With r2SCAN meta-GGA, we obtain for LaHfGe3 [P63/mmc] an electrons per atom (filled shells, La 5d) of 2.0, a band centre from the Fermi level (filled shells, La 5d) of -3.04 eV, an electrons per atom (filled shells, La 4f) of 0.2, a band centre from the Fermi level (filled shells, La 4f) of -1.51 eV, an electrons per atom (filled shells, Hf 5d) of 3.2 and a band centre from the Fermi level (filled shells, Hf 5d) of -2.45 eV.
Calculations on ScHfPd4Ga2 [P-6m2] with r2SCAN meta-GGA yield an electrons per atom (filled shells, Sc 3d) of 1.6, a band centre from the Fermi level (filled shells, Sc 3d) of -2.19 eV, an electrons per atom (filled shells, Hf 5d) of 2.7, a band centre from the Fermi level (filled shells, Hf 5d) of -2.72 eV, an electrons per atom (filled shells, Pd 4d) of 9.2 and a band centre from the Fermi level (filled shells, Pd 4d) of -3.69 eV.
With r2SCAN meta-GGA, we obtain for Ca<sub>2</sub>Pd<sub>6</sub>GeB [No. 166] an electrons per atom (filled shells, Pd 4d) of 9.4, a band centre from the Fermi level (filled shells, Pd 4d) of -3.16 eV, an electrons per atom (filled shells, Ge 4s) of 1.4, a band centre from the Fermi level (filled shells, Ge 4s) of -9.32 eV, an electrons per atom (filled shells, Ge 4p) of 3.1 and a band centre from the Fermi level (filled shells, Ge 4p) of -3.37 eV.
With r2SCAN meta-GGA, we obtain for Ca<sub>2</sub>MnCu<sub>3</sub>Ge<sub>4</sub> [No. 115] an electrons per atom (filled shells, Ge 4p) of 3.5 and a band centre from the Fermi level (filled shells, Ge 4p) of -2.90 eV.
Calculations on Sr7SnN6 [Pbcn] with r2SCAN meta-GGA yield an electrons per atom (filled shells, Sn 5s) of 1.0, a band centre from the valence band top (filled shells, Sn 5s) of -7.79 eV, an electrons per atom (filled shells, Sn 5p) of 1.3, a band centre from the valence band top (filled shells, Sn 5p) of -2.66 eV, an electrons per atom (filled shells, N 2p) of 4.7 and a band centre from the valence band top (filled shells, N 2p) of -0.99 eV.
With r2SCAN meta-GGA, we obtain for CrMn<sub>3</sub>Pt<sub>12</sub> [No. 123] an electrons per atom (filled shells, Cr 3d) of 4.9, a band centre from the Fermi level (filled shells, Cr 3d) of -2.17 eV, an electrons per atom (filled shells, Mn 3d) of 5.5, a band centre from the Fermi level (filled shells, Mn 3d) of -2.86 eV, an electrons per atom (filled shells, Pt 5d) of 9.0 and a band centre from the Fermi level (filled shells, Pt 5d) of -3.52 eV.
With r²SCAN+rVV10, we obtain for C11H21N2O5P [P21] an electrons per atom (filled shells, O 2p) of 4.6, a band centre from the valence band top (filled shells, O 2p) of -3.71 eV, an electrons per atom (filled shells, N 2p) of 3.5 and a band centre from the valence band top (filled shells, N 2p) of -4.72 eV.
Calculations on Na<sub>6</sub>MnS<sub>4</sub> [No. 186] with r2SCAN meta-GGA yield an electrons per atom (filled shells, Mn 3d) of 5.4, a band centre from the valence band top (filled shells, Mn 3d) of -2.17 eV, an electrons per atom (filled shells, S 3p) of 5.3 and a band centre from the valence band top (filled shells, S 3p) of -1.93 eV.